Computed values

Task: estimate the r2SCAN result for cleavage through a sheet of Co on Al sites in the (111) plane of aluminum [Fm-3m] (cobalt sheet concentration 3.63/nm², equivalent to 1 in every 4 primitive planar cells, neutral supercell, split at an interlayer distance of 2.30 Å).
Answer: decohesion energy without relaxation at a separation of 2.2 Å beyond the equilibrium interplanar spacing 1.937 J m-2 and rigid separation energy in the large-separation limit 2.155 J m-2

Task: estimate the r2SCAN result for cleavage through a sheet of As on Si sites in the (111) plane of Si [Fd-3m] (1.95 As per nm² or 1 per 4 primitive cells of the plane, neutral cell, cut between atomic planes 2.36 Å apart).
Answer: decohesion energy without relaxation at a separation of 0.25 Å beyond the equilibrium interplanar spacing 0.235 J m-2, decohesion energy without relaxation at a separation of 0.45 Å beyond the equilibrium interplanar spacing 0.591 J m-2, decohesion energy without relaxation at a separation of 0.53 Å beyond the equilibrium interplanar spacing 0.744 J m-2, decohesion energy without relaxation at a separation of 0.65 Å beyond the equilibrium interplanar spacing 0.972 J m-2, decohesion energy without relaxation at a separation of 0.9 Å beyond the equilibrium interplanar spacing 1.407 J m-2 and decohesion energy without relaxation at a separation of 1.4 Å beyond the equilibrium interplanar spacing 2.110 J m-2